First-principles data

the fourth transition state in the aqueous cleavage of the Mo-O bond of MoO2(OH)-OMoO2OH (a cluster model of MoO3) by HF2⁻ (4 further explicit waters, etchant at 1 mol/L, a path on which the metal first binds the new group; at this point: Mo-O breaks) was studied in ωB97M-V/SMD//B3LYP-D4, where its intrinsic atomic orbital partial charge on the central molybdenum atom equals 2.00 e and its IAO charge q(O) of the leaving atom equals -0.82 e.